Relaxed structures from a DFT study of these cases:
- interstitial N in TaSi2 (P6222)
- a neutral Si vacancy in TaSi2 (P6222)
- N trapped at a vacancy of Si in TaSi2 (P6222)
- a neutral Ta vacancy in TaSi2 (P6222)
- N trapped at a vacancy of Ta in TaSi2 (P6222)
- N migration by the interstitial mechanism in TaSi2 (P6222)

They can include metastable forms, forms that only their symmetry keeps from distorting, and reference structures, such as a clean host or a free molecule. Many lattices were held, and may come from another functional. Learned potentials proposed many of the starting structures, and made any amorphous part.

A supercell (1 N, 108 Si and 54 Ta atoms), relaxed in r2SCAN:
163
Lattice="0 0 13.1182 14.3445 0 0 -7.1723 12.4227 0" pbc="T T T"
N 1.195 2.071 0.706
Si 10.692 0.646 1.097
Si 5.892 0.66 1.097
Ta -1.13 2.059 1.112
Ta 3.522 2.082 1.112
Ta 8.368 2.071 1.099
Si 6.044 3.495 1.097
Si 10.844 3.481 1.097
Si -1.218 4.789 1.091
Si 3.575 4.81 1.078
Si 8.313 4.79 1.095
Ta -3.577 6.205 1.094
Ta 1.197 6.228 1.077
Ta 5.987 6.214 1.094
Si -1.138 7.633 1.096
Si 3.652 7.635 1.094
Si 8.434 7.616 1.095
Si -3.642 8.931 1.096
Si 1.13 8.948 1.095
Si 5.912 8.929 1.094
Ta 3.577 10.35 1.093
Ta 8.366 10.335 1.078
Ta -1.204 10.359 1.094
Si -3.562 11.775 1.092
Si 1.251 11.774 1.095
Si 5.989 11.754 1.078
Si 1.001 0.47 1.309
Si 1.392 3.671 1.31
Ta 7.163 0.004 3.277
Si 4.777 1.312 3.282
Si 9.566 1.309 3.278
Si 7.17 2.832 3.278
Si 11.959 2.828 3.281
Ta 9.573 4.136 3.277
Ta -0.01 4.164 3.337
Ta 4.793 4.156 3.289
Si 7.18 5.45 3.282
Si -2.387 5.453 3.283
Si 2.398 5.487 3.291
Si 0 6.978 3.284
Si 4.789 6.974 3.281
Si 9.567 6.97 3.281
Ta -2.39 8.282 3.284
Ta 2.389 8.28 3.279
Ta 7.174 8.284 3.279
Si -4.781 9.586 3.284
Si -0.003 9.594 3.282
Si 4.775 9.59 3.281
Si -2.393 11.11 3.283
Si 2.384 11.114 3.282
Si 7.166 11.077 3.292
Ta -4.771 12.4 3.337
Ta 4.771 12.408 3.289
Si -0.047 1.32 3.37
Si 2.439 2.821 3.37
Si 13.192 0.633 5.485
Si 3.658 0.652 5.485
Si 8.424 0.656 5.465
Ta 1.196 2.07 5.497
Ta 5.981 2.073 5.468
Ta 10.755 2.068 5.468
Si -1.267 3.489 5.485
Si 3.544 3.508 5.485
Si 8.312 3.485 5.465
Si 1.276 4.804 5.481
Si 6.049 4.799 5.47
Si 10.82 4.797 5.467
Ta -1.192 6.212 5.471
Ta 3.597 6.218 5.471
Ta 8.375 6.208 5.467
Si -3.646 7.627 5.469
Si 1.132 7.637 5.468
Si 5.922 7.627 5.468
Si -1.135 8.937 5.469
Si 3.641 8.937 5.468
Si 8.432 8.927 5.468
Ta 5.967 10.345 5.471
Ta -3.588 10.351 5.471
Ta 1.189 10.355 5.467
Si -6.057 11.759 5.481
Si -1.256 11.767 5.467
Si 3.514 11.765 5.47
Si 1.135 0.636 7.641
Ta 3.602 2.075 7.636
Ta 13.134 2.066 7.636
Si 1.256 3.505 7.641
Ta 1.199 6.224 7.649
Ta 8.365 10.34 7.649
Si 5.92 0.657 7.654
Si 10.692 0.652 7.654
Ta 8.368 2.071 7.651
Si 6.044 3.489 7.654
Si 10.816 3.485 7.653
Si -1.254 4.798 7.653
Si 3.534 4.81 7.656
Si 8.312 4.793 7.654
Ta -3.582 6.21 7.654
Ta 5.982 6.212 7.655
Si -1.134 7.627 7.656
Si 3.649 7.632 7.652
Si 8.434 7.622 7.654
Si -3.646 8.937 7.656
Si 1.13 8.942 7.654
Si 5.914 8.932 7.652
Ta -1.199 10.354 7.654
Ta 3.581 10.352 7.655
Si -3.527 11.766 7.653
Si 1.251 11.771 7.654
Si 6.03 11.753 7.656
Ta 2.383 0.019 9.827
Ta 7.165 0.002 9.844
Si -0.028 1.276 9.764
Si 4.782 1.315 9.836
Si 9.564 1.307 9.84
Si 7.172 2.834 9.84
Si 11.954 2.826 9.836
Si 2.42 2.865 9.764
Ta 0.008 4.122 9.827
Ta 9.571 4.139 9.844
Ta 4.791 4.158 9.837
Si -2.385 5.447 9.841
Si 2.39 5.466 9.835
Si 7.182 5.452 9.84
Si -0.001 6.974 9.837
Si 4.784 6.971 9.836
Si 9.567 6.971 9.84
Ta -2.39 8.282 9.839
Ta 2.391 8.283 9.838
Ta 7.173 8.281 9.838
Si -4.78 9.59 9.837
Si -0.003 9.593 9.84
Si 4.779 9.593 9.836
Si -2.396 11.117 9.841
Si 2.382 11.112 9.84
Si 7.174 11.098 9.835
Ta 4.772 12.406 9.836
Ta 1.195 2.071 11.797
Si 13.219 0.639 12.007
Si 3.645 0.651 12.01
Si 8.419 0.662 12.029
Ta 5.981 2.071 12.033
Ta 10.755 2.07 12.033
Si -1.254 3.491 12.01
Si 3.517 3.502 12.006
Si 8.317 3.479 12.029
Si 1.273 4.794 12.015
Si 6.047 4.795 12.025
Si 10.825 4.795 12.028
Ta -1.193 6.22 12.029
Ta 3.59 6.224 12.022
Ta 8.374 6.207 12.027
Si -3.641 7.624 12.027
Si 1.131 7.638 12.015
Si 5.918 7.624 12.025
Si -1.139 8.94 12.027
Si 3.646 8.939 12.025
Si 8.433 8.926 12.015
Ta -3.587 10.344 12.029
Ta 5.974 10.34 12.023
Ta 1.19 10.357 12.027
Si -6.054 11.769 12.015
Si -1.262 11.769 12.028
Si 3.517 11.769 12.025

A supercell (1 N, 108 Si and 54 Ta atoms), relaxed in r2SCAN:
163
Lattice="0 0 13.1182 14.3445 0 0 -7.1723 12.4227 0" pbc="T T T"
Ta 13.15 2.047 1.041
Si 10.766 3.546 0.999
Si 1.139 0.641 1.093
Si 10.688 0.633 1.058
Si 5.913 0.658 1.092
Ta 3.576 2.071 1.096
Ta 8.365 2.07 1.083
Si 1.232 3.481 1.107
Si 6.026 3.484 1.09
Si -1.288 4.773 1.113
Si 3.513 4.793 1.093
Si 8.279 4.797 1.074
Ta 1.173 6.2 1.11
Ta 5.967 6.209 1.09
Ta 10.745 6.219 1.081
Si -1.136 7.632 1.1
Si 3.639 7.623 1.096
Si 8.422 7.631 1.091
Si -3.647 8.943 1.096
Si 1.13 8.932 1.097
Si 5.91 8.932 1.089
Ta -5.97 10.348 1.093
Ta 3.579 10.347 1.09
Ta -1.193 10.357 1.093
Si -3.524 11.768 1.094
Si 1.245 11.763 1.089
Si 6.047 11.761 1.081
Si 11.702 2.651 3.003
Ta 9.543 4.155 3.25
Ta 7.171 0 3.283
Si -0.001 1.285 3.273
Si 4.781 1.311 3.278
Si 9.552 1.284 3.277
Si 2.378 2.826 3.285
Si 7.166 2.832 3.269
Ta -0.054 4.097 3.309
Ta 4.774 4.146 3.28
Si 2.369 5.436 3.286
Si -2.419 5.529 3.295
Si 7.161 5.455 3.278
Si -0.008 6.971 3.295
Si 4.777 6.967 3.278
Si 9.553 6.985 3.275
Ta -2.394 8.281 3.285
Ta 2.384 8.274 3.284
Ta 7.165 8.286 3.28
Si -4.781 9.595 3.282
Si -0.002 9.589 3.28
Si 4.776 9.582 3.278
Si -2.386 11.118 3.281
Si 2.383 11.097 3.276
Si 7.177 11.101 3.278
Ta -4.778 12.414 3.283
Ta 4.777 12.365 3.257
N -1.748 3.03 4.371
Ta 10.824 2.095 5.437
Si 13.232 0.643 5.473
Si 3.658 0.656 5.469
Si 8.453 0.667 5.461
Ta 1.247 2.045 5.49
Ta 5.989 2.071 5.463
Si 3.544 3.484 5.471
Si 8.312 3.492 5.453
Si 1.283 4.792 5.468
Si 6.041 4.796 5.466
Si 10.763 4.86 5.451
Ta -1.2 6.238 5.498
Ta 3.586 6.212 5.464
Ta 8.37 6.214 5.463
Si -3.652 7.641 5.472
Si 1.138 7.631 5.477
Si 5.912 7.623 5.467
Si 3.646 8.938 5.469
Si 8.426 8.939 5.464
Si -1.133 8.95 5.47
Ta 5.984 10.344 5.464
Ta -3.585 10.36 5.467
Ta 1.196 10.362 5.466
Si -6.029 11.757 5.468
Si -1.248 11.768 5.469
Si 3.537 11.775 5.461
Si -0.977 3.613 5.742
Si 5.923 0.66 7.65
Si 10.714 0.673 7.64
Ta 8.387 2.082 7.636
Si 6.044 3.488 7.65
Si 10.854 3.502 7.632
Si 8.303 4.799 7.646
Ta 3.592 10.361 7.65
Si 1.136 0.643 7.664
Ta -1.174 2.058 7.705
Ta 3.593 2.074 7.655
Si 1.281 3.483 7.688
Si 3.534 4.803 7.657
Si -1.282 4.872 7.747
Ta -3.586 6.226 7.664
Ta 1.197 6.214 7.662
Ta 5.973 6.211 7.653
Si 3.646 7.63 7.654
Si 8.424 7.63 7.651
Si -1.121 7.652 7.672
Si -3.647 8.945 7.655
Si 1.143 8.946 7.656
Si 5.916 8.936 7.652
Ta 8.368 10.344 7.653
Ta -1.188 10.361 7.656
Si -3.518 11.77 7.656
Si 1.265 11.777 7.653
Si 6.047 11.757 7.653
Ta 7.174 -0.001 9.836
Si 4.786 1.308 9.841
Si 9.568 1.31 9.824
Si 7.177 2.826 9.83
Si 11.95 2.845 9.845
Ta 4.784 4.136 9.84
Ta 9.563 4.145 9.824
Si 2.393 5.447 9.847
Si 7.171 5.447 9.834
Si 4.779 6.971 9.841
Si 9.556 6.985 9.838
Ta -2.392 8.288 9.845
Ta 2.389 8.279 9.843
Ta 7.17 8.282 9.839
Si -4.783 9.595 9.841
Si 0.003 9.592 9.843
Si 4.778 9.586 9.837
Si -2.388 11.113 9.842
Si 2.392 11.113 9.835
Si 7.174 11.112 9.839
Ta -4.774 12.419 9.845
Ta 4.782 12.421 9.834
Si 0.01 1.303 9.855
Si 2.4 2.825 9.853
Ta 0.006 4.149 9.859
Si -2.406 5.476 9.87
Si 0.001 6.975 9.857
Si 13.21 0.644 12.01
Si 3.651 0.657 12.029
Si 8.43 0.653 12.017
Ta 1.196 2.069 12.031
Ta 5.981 2.071 12.022
Ta 10.749 2.07 12.006
Si -1.265 3.496 12.02
Si 3.525 3.486 12.03
Si 8.304 3.486 12.008
Si 1.252 4.793 12.041
Si 6.035 4.794 12.022
Si 10.805 4.822 11.995
Ta -1.199 6.214 12.04
Ta 3.586 6.21 12.03
Ta 8.363 6.216 12.019
Si -3.654 7.641 12.028
Si 1.139 7.619 12.035
Si 5.915 7.625 12.024
Si -1.132 8.937 12.031
Si 3.645 8.932 12.024
Si 8.424 8.941 12.023
Ta 1.198 10.348 12.025
Ta 5.976 10.345 12.02
Ta -3.587 10.355 12.027
Si -6.037 11.765 12.025
Si -1.253 11.769 12.025
Si 3.529 11.755 12.012

A supercell (1 N, 108 Si and 54 Ta atoms), relaxed in r2SCAN:
163
Lattice="0 0 13.1182 14.3445 0 0 -7.1723 12.4227 0" pbc="T T T"
Si 1.126 0.657 1.081
Si 5.91 0.661 1.105
Si 10.689 0.655 1.087
Ta 3.58 2.072 1.095
Ta 8.364 2.072 1.096
Ta 13.139 2.071 1.083
Si 1.255 3.483 1.097
Si 6.038 3.487 1.093
Si 10.813 3.483 1.091
Si -1.257 4.795 1.091
Si 3.517 4.793 1.087
Si 8.303 4.793 1.091
Ta -3.585 6.208 1.093
Ta 1.191 6.217 1.09
Ta 5.975 6.21 1.088
Si -1.139 7.623 1.1
Si 3.644 7.629 1.089
Si 8.431 7.624 1.088
Si -3.648 8.931 1.097
Si 1.131 8.938 1.093
Si 5.909 8.933 1.08
Ta 8.365 10.346 1.082
Ta -1.198 10.352 1.102
Ta 3.582 10.354 1.09
Si -3.525 11.767 1.091
Si 1.252 11.769 1.096
Si 6.028 11.771 1.072
Si -0.023 1.297 3.244
Si 7.138 11.077 3.239
Ta -4.801 12.399 3.249
Si 4.765 1.315 3.277
Si 9.553 1.304 3.279
Si 2.397 2.815 3.284
Si 7.155 2.824 3.291
Si 11.938 2.82 3.269
Ta -0.001 4.131 3.284
Ta 9.553 4.135 3.281
Ta 4.78 4.151 3.268
Si -2.401 5.446 3.283
Si 7.169 5.449 3.277
Si 2.385 5.459 3.269
Si -0.003 6.978 3.281
Si 4.777 6.971 3.272
Si 9.559 6.969 3.275
Ta -2.395 8.287 3.285
Ta 2.385 8.28 3.277
Ta 7.166 8.27 3.265
Si -4.786 9.597 3.276
Si -0.001 9.593 3.282
Si 4.769 9.581 3.264
Si -2.402 11.113 3.287
Si 2.379 11.112 3.277
Ta -0.008 12.421 3.284
Ta 4.768 12.408 3.267
Ta 1.063 2.179 5.393
Ta 5.947 10.342 5.444
Si -6.108 11.648 5.359
Si 3.651 0.538 5.47
Si 13.191 0.634 5.458
Si 8.418 0.659 5.469
Ta 5.915 2.071 5.491
Ta 10.74 2.076 5.462
Si -1.316 3.522 5.459
Si 8.298 3.485 5.469
Si 3.537 3.563 5.454
Si 6.027 4.814 5.459
Si 10.797 4.807 5.462
Si 1.245 4.854 5.459
Ta -1.214 6.229 5.467
Ta 3.579 6.232 5.457
Ta 8.363 6.209 5.463
Si -3.647 7.623 5.466
Si 1.127 7.638 5.467
Si 5.913 7.625 5.454
Si -1.14 8.94 5.472
Si 3.637 8.943 5.459
Si 8.423 8.927 5.452
Ta -3.576 10.343 5.483
Ta 1.193 10.354 5.469
Si -1.224 11.749 5.486
Si 3.512 11.774 5.461
N 2.394 1.146 6.561
Si 1.13 0.536 7.646
Si 10.706 0.658 7.648
Ta -1.131 2.072 7.625
Si 10.831 3.486 7.647
Si 5.921 8.939 7.645
Ta 8.357 10.343 7.634
Ta 3.588 10.355 7.649
Si 6.007 11.751 7.632
Si 5.931 0.633 7.658
Ta 8.385 2.075 7.654
Ta 3.717 2.183 7.726
Si 6.098 3.522 7.658
Si 1.247 3.564 7.664
Si -1.246 4.813 7.659
Si 8.328 4.806 7.655
Si 3.536 4.854 7.659
Ta -3.581 6.209 7.654
Ta 1.203 6.233 7.661
Ta 5.995 6.229 7.651
Si -1.13 7.625 7.664
Si 3.656 7.638 7.651
Si 8.429 7.624 7.65
Si -3.643 8.927 7.666
Si 1.142 8.942 7.657
Ta -1.166 10.342 7.674
Si 1.27 11.775 7.655
Si -3.455 11.645 7.759
Si 0.017 1.314 9.841
Si 9.573 1.303 9.838
Si 2.385 2.814 9.835
Si 7.189 2.821 9.85
Si 11.97 2.824 9.827
Ta 4.784 4.13 9.835
Ta 9.573 4.136 9.838
Si -2.386 5.45 9.842
Si 7.184 5.446 9.835
Si 0.003 6.97 9.847
Si 4.785 6.977 9.838
Si 9.568 6.97 9.843
Ta 2.397 8.279 9.841
Ta 7.177 8.287 9.834
Si -4.776 9.598 9.842
Si 4.783 9.592 9.836
Si 2.402 11.111 9.841
Si 7.183 11.113 9.832
Ta 4.789 12.42 9.834
Si 4.803 1.296 9.876
Ta 0.002 4.151 9.851
Si 2.396 5.458 9.85
Ta -2.386 8.271 9.852
Si 0.012 9.579 9.855
Si -2.357 11.077 9.88
Ta -4.763 12.399 9.869
Ta 0.012 12.406 9.851
Si 3.651 0.659 12.038
Si 8.436 0.657 12.029
Si 13.214 0.662 12.014
Ta 1.2 2.071 12.023
Ta 5.988 2.072 12.035
Ta 10.761 2.071 12.021
Si -1.255 3.486 12.024
Si 3.528 3.483 12.022
Si 8.315 3.483 12.025
Si 1.261 4.794 12.031
Si 6.037 4.796 12.027
Si 10.822 4.794 12.026
Ta -1.192 6.209 12.029
Ta 3.589 6.217 12.028
Ta 8.366 6.208 12.024
Si -3.648 7.624 12.03
Si 1.139 7.629 12.028
Si 5.921 7.623 12.017
Si -1.131 8.933 12.038
Si 3.648 8.939 12.024
Si 8.427 8.933 12.021
Ta -3.584 10.347 12.036
Ta 1.197 10.355 12.027
Ta 5.979 10.352 12.015
Si -6.036 11.767 12.027
Si -1.246 11.77 12.046
Si 3.53 11.768 12.021

A supercell (1 N, 108 Si and 54 Ta atoms), relaxed in r2SCAN:
163
Lattice="0 0 13.1182 14.3445 0 0 -7.1723 12.4227 0" pbc="T T T"
Si 0.803 3.578 0.83
Ta 3.657 1.961 1.018
Si 1.14 0.636 1.055
Si 5.953 0.632 1.103
Si 10.69 0.652 1.09
Ta 8.369 2.07 1.096
Ta 13.118 2.06 1.082
Si 6.028 3.489 1.113
Si 10.791 3.482 1.086
Si -1.342 4.843 1.113
Si 8.305 4.793 1.1
Ta 5.991 6.219 1.111
Ta 10.727 6.212 1.091
Ta 1.156 6.25 1.086
Si -1.151 7.642 1.084
Si 3.652 7.637 1.113
Si 8.416 7.627 1.095
Si -3.652 8.931 1.086
Si 1.128 8.938 1.099
Si 5.915 8.939 1.098
Ta -1.185 10.344 1.088
Ta 3.595 10.358 1.09
Ta 8.362 10.351 1.086
Si -3.514 11.737 1.074
Si 1.266 11.761 1.095
Si 6.035 11.764 1.085
Si 3.451 4.762 1.233
N 2.274 3.357 1.689
Si 0.019 1.319 3.25
Si 4.799 1.309 3.28
Si 9.57 1.309 3.283
Si 7.187 2.833 3.287
Si 11.954 2.839 3.279
Ta 9.568 4.142 3.283
Ta -0.035 4.202 3.3
Ta 4.838 4.178 3.346
Si -2.411 5.466 3.291
Si 7.197 5.464 3.289
Si 2.374 5.564 3.325
Si -0.01 7.004 3.284
Si 4.794 6.982 3.296
Si 9.561 6.985 3.286
Ta -2.394 8.293 3.281
Ta 2.393 8.297 3.292
Ta 7.176 8.297 3.281
Si -4.777 9.601 3.274
Si -0.001 9.604 3.285
Si 4.784 9.604 3.283
Si -2.38 11.11 3.275
Si 2.397 11.112 3.281
Si 7.178 11.121 3.273
Ta -4.766 12.417 3.265
Ta 0.017 12.414 3.289
Ta 4.785 12.419 3.276
Si 2.572 2.803 3.361
Si 13.223 0.665 5.448
Ta 1.204 2.098 5.43
Si 3.66 0.661 5.463
Si 8.438 0.658 5.471
Ta 5.989 2.072 5.474
Ta 10.768 2.075 5.465
Si -1.257 3.491 5.459
Si 3.561 3.523 5.518
Si 8.32 3.486 5.471
Si 1.278 4.796 5.467
Si 6.075 4.805 5.499
Si 10.82 4.8 5.474
Ta -1.181 6.203 5.456
Ta 3.608 6.225 5.493
Ta 8.383 6.214 5.476
Si -3.644 7.632 5.468
Si 1.137 7.639 5.477
Si 5.931 7.638 5.477
Si -1.131 8.937 5.465
Si 3.658 8.943 5.474
Si 8.435 8.941 5.465
Ta -3.582 10.358 5.462
Ta 1.196 10.358 5.471
Ta 5.984 10.36 5.463
Si -6.029 11.784 5.454
Si -1.249 11.77 5.468
Si 3.533 11.771 5.465
Si 1.143 0.666 7.633
Si 10.697 0.657 7.647
Ta -1.194 2.074 7.638
Si 1.256 3.486 7.641
Si -1.256 4.799 7.646
Si -3.645 8.938 7.647
Ta -1.192 10.349 7.648
Ta -5.973 10.361 7.639
Si -3.52 11.768 7.644
Si 6.041 11.776 7.641
Si 5.921 0.651 7.653
Ta 3.598 2.07 7.658
Ta 8.367 2.072 7.655
Si 6.04 3.484 7.665
Si 10.817 3.489 7.652
Si 3.535 4.806 7.67
Si 8.307 4.796 7.661
Ta 1.2 6.216 7.652
Ta 5.977 6.219 7.668
Ta 10.753 6.215 7.654
Si -1.135 7.626 7.651
Si 3.653 7.637 7.665
Si 8.427 7.634 7.657
Si 1.139 8.937 7.656
Si 5.918 8.944 7.655
Ta 3.589 10.357 7.654
Si 1.261 11.77 7.654
Si -0.012 1.29 9.808
Si 4.783 1.298 9.835
Si 9.558 1.303 9.838
Si 2.389 2.838 9.817
Si 7.168 2.818 9.845
Si 11.944 2.818 9.822
Ta -0.005 4.141 9.826
Ta 9.557 4.129 9.845
Si -2.398 5.442 9.834
Si 2.401 5.457 9.831
Si -0.006 6.972 9.832
Si 9.555 6.967 9.841
Ta -2.396 8.276 9.835
Ta 2.387 8.272 9.848
Ta 7.162 8.272 9.845
Si -4.791 9.581 9.828
Si -0.004 9.586 9.836
Si 4.775 9.585 9.839
Si -2.392 11.104 9.828
Si 2.388 11.104 9.839
Si 7.164 11.101 9.826
Ta -4.789 12.41 9.819
Ta 0.001 12.41 9.838
Ta 4.774 12.413 9.828
Ta 4.781 4.135 9.851
Si 7.166 5.441 9.851
Si 4.772 6.956 9.866
Ta 1.171 2.028 11.935
Si 3.647 0.605 11.985
Si 8.427 0.649 12.026
Si 13.206 0.64 12.006
Ta 5.958 2.061 12.038
Ta 10.748 2.071 12.018
Si 3.519 3.439 11.996
Si -1.293 3.481 11.987
Si 8.294 3.48 12.031
Si 1.254 4.83 11.978
Si 6.024 4.787 12.049
Si 10.802 4.799 12.021
Ta -1.207 6.213 12.016
Ta 8.356 6.207 12.031
Si -3.652 7.621 12.02
Si 1.117 7.635 12.019
Si 5.908 7.616 12.035
Si -1.143 8.936 12.021
Si 3.639 8.921 12.033
Si 8.422 8.931 12.02
Ta -3.585 10.33 12.007
Ta 5.968 10.337 12.024
Ta 1.188 10.35 12.024
Si -6.051 11.743 12.001
Si -1.251 11.748 12.014
Si 3.522 11.761 12.019
Ta 3.559 6.171 12.091

A supercell (1 N, 107 Si and 54 Ta atoms), relaxed in r2SCAN:
162
Lattice="0 0 13.1182 14.3445 0 0 -7.1723 12.4227 0" pbc="T T T"
N 1.167 1.901 0.838
Si 5.855 0.65 1.095
Si 10.712 0.649 1.09
Ta 3.443 2.044 1.114
Ta -1.062 2.07 1.109
Ta 8.366 2.066 1.102
Si 6.038 3.49 1.099
Si 10.863 3.481 1.095
Si -1.223 4.79 1.098
Si 3.533 4.784 1.095
Si 8.311 4.785 1.094
Ta -3.576 6.201 1.093
Ta 1.201 6.235 1.084
Ta 5.982 6.211 1.092
Si -1.136 7.63 1.093
Si 3.651 7.636 1.093
Si 8.436 7.631 1.086
Si -3.646 8.941 1.094
Si 1.126 8.947 1.093
Si 5.929 8.946 1.09
Ta 8.371 10.305 1.085
Ta -1.214 10.357 1.09
Ta 3.604 10.364 1.086
Si -3.678 11.776 1.08
Si 1.257 11.771 1.09
Si 6.116 11.784 1.079
Si 1.314 3.612 1.243
Si 7.2 11.157 3.226
Ta 7.166 0.009 3.27
Si 0.013 1.287 3.337
Si 4.769 1.309 3.271
Si 9.572 1.307 3.277
Si 7.165 2.828 3.277
Si 11.977 2.816 3.273
Ta 4.784 4.149 3.287
Ta 9.575 4.128 3.274
Ta -0.006 4.164 3.336
Si -2.389 5.45 3.286
Si 2.391 5.48 3.289
Si 7.176 5.452 3.281
Si -0.001 6.982 3.285
Si 4.784 6.971 3.279
Si 9.563 6.966 3.276
Ta -2.391 8.276 3.279
Ta 2.388 8.284 3.279
Ta 7.171 8.274 3.28
Si -4.783 9.58 3.281
Si -0.009 9.599 3.277
Si 4.786 9.594 3.272
Si -2.413 11.13 3.259
Si 2.39 11.112 3.277
Ta -4.779 12.417 3.338
Ta 4.78 12.411 3.276
Si 2.405 2.81 3.365
Ta 5.98 10.356 5.449
Si 3.64 0.655 5.473
Si 8.423 0.655 5.463
Si 13.205 0.661 5.459
Ta 1.189 2.075 5.516
Ta 5.978 2.071 5.465
Ta 10.756 2.07 5.467
Si -1.261 3.483 5.484
Si 3.534 3.496 5.481
Si 8.31 3.483 5.464
Si 1.268 4.804 5.487
Si 6.041 4.796 5.469
Si 10.817 4.794 5.467
Ta -1.195 6.213 5.472
Ta 3.592 6.215 5.471
Ta 8.373 6.208 5.466
Si -3.649 7.623 5.464
Si 1.134 7.636 5.468
Si 5.922 7.625 5.466
Si -1.14 8.941 5.465
Si 3.647 8.943 5.461
Si 8.423 8.937 5.462
Ta -3.592 10.361 5.458
Ta 1.188 10.357 5.463
Si -6.042 11.766 5.478
Si -1.262 11.766 5.458
Si 3.525 11.766 5.461
Ta 3.591 2.07 7.647
Ta 13.14 2.066 7.646
Si 8.432 7.624 7.649
Si 5.917 8.942 7.644
Ta 3.586 10.355 7.649
Si -3.525 11.768 7.648
Si 1.124 0.634 7.653
Si 5.916 0.655 7.651
Si 10.699 0.652 7.652
Ta 8.367 2.069 7.652
Si 1.257 3.502 7.657
Si 6.038 3.485 7.655
Si 10.82 3.483 7.655
Si -1.254 4.794 7.653
Si 3.532 4.802 7.66
Si 8.307 4.792 7.653
Ta -3.581 6.21 7.654
Ta 1.199 6.221 7.653
Ta 5.979 6.211 7.653
Si -1.135 7.63 7.652
Si 3.65 7.631 7.651
Si -3.647 8.939 7.651
Si 1.131 8.942 7.65
Ta 8.362 10.342 7.652
Ta -1.196 10.353 7.653
Si 1.254 11.769 7.651
Si 6.033 11.757 7.653
Ta 2.391 0.008 9.824
Ta 7.169 -0.001 9.84
Si -0.011 1.303 9.806
Si 4.778 1.304 9.842
Si 9.565 1.304 9.842
Si 2.396 2.825 9.808
Si 7.169 2.83 9.843
Si 11.955 2.826 9.842
Ta 0 4.126 9.831
Ta 4.781 4.143 9.843
Ta 9.565 4.138 9.842
Si -2.387 5.445 9.841
Si 7.175 5.447 9.839
Si 2.389 5.452 9.839
Si -0.004 6.967 9.839
Si 4.779 6.964 9.839
Si 9.562 6.967 9.839
Ta -2.393 8.278 9.838
Ta 2.387 8.275 9.834
Ta 7.169 8.274 9.833
Si -4.783 9.591 9.836
Si 0 9.588 9.836
Si 4.775 9.584 9.83
Si -2.394 11.116 9.834
Si 2.385 11.109 9.838
Ta 4.78 12.408 9.842
Si 7.188 11.103 9.863
Si 3.63 0.635 12.022
Si 13.222 0.63 12.031
Si 8.415 0.662 12.028
Ta 1.185 2.047 11.969
Ta 5.976 2.066 12.032
Ta 10.76 2.067 12.031
Si -1.241 3.474 12.022
Si 3.525 3.473 12.022
Si 8.317 3.472 12.028
Si 1.249 4.79 12.024
Si 6.038 4.789 12.029
Si 10.821 4.792 12.026
Ta -1.195 6.21 12.032
Ta 3.583 6.202 12.03
Ta 8.37 6.201 12.026
Si -3.647 7.619 12.026
Si 1.132 7.631 12.014
Si 5.918 7.623 12.026
Si -1.14 8.937 12.023
Si 3.644 8.933 12.018
Si 8.43 8.941 12.009
Ta -3.572 10.331 12.013
Ta 5.952 10.336 12.008
Ta 1.184 10.356 12.024
Si -1.265 11.765 12.026
Si 3.52 11.766 12.023
Si -6.036 11.766 12.068
